At the r2SCAN level, V₂Al (I4/mmm) shows an elastic Debye temperature of 600.3 K.
According to HSE06, YbNi₄Cd (F4̄3m) (-3% (111) biaxial strain, out-of-plane dimension fixed) has a calculated band gap of 0.00 eV.
At the r2SCAN level, BaMgIn₃ (I4mm) shows a formation energy of -0.45 eV per atom.
According to HSE06, FeO (Cmc2₁) (in the unit cell of MnO) (remark: doubtful: it relaxed to a cell whose proportions differ from the given one's by over 8%) has a net magnetic moment of 0.00 μB per atom.